Simulation summary

| crystal | space group | system | functional | remark | formation energy with Fermi level in mid gap [eV] |
|---|---|---|---|---|---|
| Sr2ScSbO6 | P21/c | W on Sb's site, in the growth that favours it most | r2SCAN with HSE06 band edges | further charges may be stable | -0.82 |
| Sr3Ga3SbSi2O14 | P321 | Ge on Sb's site, in the growth that favours it most | r2SCAN with HSE06 band edges | further charges may be stable | 0.04 |
| strontium lanthanum gallium oxide SrLaGaO4 | I4mm, No. 107 | substitutional magnesium on the gallium site, in the growth regime where the defect forms most readily | r2SCAN with HSE06 band edges | - | -0.34 |
| MgSiO3 | Pbca | Si on Mg's site, site 8c at 0.14 0.12 0.15, in the growth that favours it most | r2SCAN with HSE06 band edges | further charges may be stable | 0.99 |
| brannerite-type ZnV2O6 | C2/m | interstitial H, in the growth that favours it most | r2SCAN with HSE06 band edges | - | -0.13 |
| zinc beryllium telluride ZnBeTe2 | Pmn21, No. 31 | substitutional manganese on the zinc site, in the growth regime where the defect forms most readily | r2SCAN+rVV10 with HSE06 band edges | - | 0.22 |
| CsHoK2O8P2 | P-3m1, No. 164 | substitutional zirconium on the holmium site, in the growth regime where the defect forms most readily | r2SCAN with HSE06 band edges | - | -0.26 |
| KNb3O8 | Cmcm | interstitial K, in the growth that favours it most | r2SCAN with HSE06 band edges | further charges may be stable | -1.09 |
| Ba2HfO4 | I4/mmm | La on Ba's site, in the growth that favours it most | r2SCAN with HSE06 band edges | further charges may be stable | -0.89 |
| silver tungsten oxide Ag2W2O7 | P-1, No. 2 | substitutional fluorine on the oxygen site, 2i site, fractional coordinates 0.17, 0.51, 0.7, in equilibrium with the competing phases the host would decompose into | r2SCAN with HSE06 band edges | further charges may be stable | 0.65 |
| Ba5SrO6 | C2/m | interstitial H, in the growth that favours it most | r2SCAN with HSE06 band edges | - | 0.38 |
| delafossite CuO2Y | R-3m, No. 166 | copper on the yttrium site, in the growth regime where the defect forms most readily | r2SCAN with HSE06 band edges | - | 0.76 |
| tetragonal scheelite BiO4V | - | substitutional silicon on the vanadium site, in the growth regime where the defect forms most readily | r2SCAN with HSE06 band edges | further charges may be stable | 0.62 |
| Ba3O9Te2 | P63/mmc, No. 194 | substitutional yttrium on the barium site, defect at 4f (1/3, 2/3, 0.56), optimal synthesis conditions for its formation | r2SCAN with HSE06 band edges | - | 1.99 |
| GeO16Sn7 | Immm, No. 71 | substitutional aluminum on the germanium site, in the growth regime where the defect forms most readily | r2SCAN with HSE06 band edges | further charges may be stable | 1.29 |
| magnesium tin nitride MgSnN2 | I-42d, No. 122 | substitutional oxygen on the nitrogen site, in equilibrium with the host's decomposition products | r2SCAN with HSE06 band edges | - | 0.69 |
| BaSi4O9 | P321 | interstitial Si, in the growth that favours it most | r2SCAN with HSE06 band edges | - | 2.43 |
| BaSr4Au2O8 | I4/mmm | La on Ba's site, in the growth that favours it most | r2SCAN with HSE06 band edges | further charges may be stable | 0.72 |
| beta-HfMo2O8 | - | substitutional iron on the hafnium site, in the growth regime where the defect forms most readily | r2SCAN with HSE06 band edges | - | 1.84 |
| IrV3O9 | C2/c | W on V's site, site 8f at 0.12 0.1 0.18, in the growth that favours it most | r2SCAN with HSE06 band edges | further charges may be stable | 1.30 |
| Ba6S2SeTe3 | C2/m, No. 12 | tellurium on the sulfur site, in the growth regime where the defect forms most readily | r2SCAN+rVV10 with HSE06 band edges | - | 0.07 |
| BaTi2O5 | Pnma | Pm on Ba's site, in the growth that favours it most | r2SCAN with HSE06 band edges | further charges may be stable | -0.91 |
| Ga2GeN4Zn | I-42m, No. 121 | germanium on the gallium site, in equilibrium with the host's decomposition products | r2SCAN with HSE06 band edges | further charges may be stable | -0.18 |
| LiNbO3-type ZnGeO3 | R3c | interstitial Zn, in the growth that favours it most | r2SCAN with HSE06 band edges | further charges may be stable | 1.38 |